At the r²SCAN+rVV10 level, bilayer Mg2Al2Te5 shows a normal stiffness of 29.7 GPa/nm, a shear stiffness of 8.35 GPa/nm and a gap between the layers' outermost nuclei of 3.57 Å.
According to DFT-r2SCAN, Mn4Fe3Al in #71 has a formation energy of -0.06 eV per atom.
According to r²SCAN+rVV10 with HSE06 band edges, RuSb2(110) with a ScPt3(110) overlayer (remark: this method failed a lab check: a barrier's change between two metals on one substrate) has an electron barrier of 0.0399 eV and a hole barrier of 0.482 eV.
At the r²SCAN+rVV10 with HSE06 band edges level, F-43m BN(100) on Cmcm MgTi2O5(110), fit 2 shows a valence offset (film less substrate) of 2.17 eV and a conduction offset (film less substrate) of 3.51 eV.
At the r²SCAN+rVV10 level, Pt(100) grown on NiB(110), lattice match 3 shows a work of separation of 4.01 J/m², a shortest distance across of 2.18 Å and a contact potential of 0.983 eV.
According to r²SCAN+rVV10, Fm-3m NdSe(100) on P21/c LaVO4(010) has a shortest distance across of 2.23 Å and an interface dipole of -1.10 eV.
According to r²SCAN+rVV10, Rh(001) deposited on polar orthorhombic hafnia-structured ZrO2(210) (remark: this method failed a lab check: a work of adhesion's change between two substrates) has a work of separation of 1.73 J/m², a work of adhesion (at most twice the metal's surface energy) of 1.73 J/m² and a contact angle of 116 degrees.
At the r²SCAN+rVV10 with HSE06 band edges level, P21/c MoO2(010) on P4/nmm BaHfN2(001) (remark: this method failed a lab check: a barrier's change between two metals on one substrate) shows an electron barrier of 1.80 eV and a hole barrier of 0.338 eV.